| crystal | system | method | remark | result |
|---|---|---|---|---|
| bare Cu(111) | surface Cu atom (bonded to H and 9 Cu; level with the adsorbate-free surface's top heavy atom; one of 3 alike) beside the adsorbed product of the step Me* → CH2* + H* (earlier: Me is adsorbed alone), coverage 1.14 per nm² | r2SCAN on r2SCAN+rVV10 geometries | the product may have lower forms | Bader charge of Cu (ground state) 0.07 e; Bader charge of Cu (with the core hole, counting its charge) 0.56 e; range of the initial-state Cu 2p3/2 shifts over the like atoms (highest less lowest) 0.09 eV |
| bare Cu2O(111) | surface Cu atom (bonded to O, and to O of the adsorbate; 0.6 Å below the adsorbate-free surface's top heavy atom) beside intact adsorbed iPrOH, coverage 0.81 per nm² | r2SCAN on r2SCAN+rVV10 geometries | another termination may be more stable; the surface is metastable, as it has a lower form; includes a rearrangement of the slab | Bader charge of Cu (ground state) 0.56 e; Bader charge of Cu (with the core hole, counting its charge) 1.14 e |